Calculated properties

BaMg, (101) film, about 12 Å thick, with La for the outermost Ba
functional: HSE06 hybrid DFT
vacuum work function: 3.23 eV